First-principles data

1. FeMgLiO3 (#44): r²SCAN maximum atom-resolved spin moment 4.038 μ_B
2. Al2GaSc3N6 (#8), -1.6% uniaxial deformation along [001]: SCAN cell volume per atom 12.0 Å^3/atom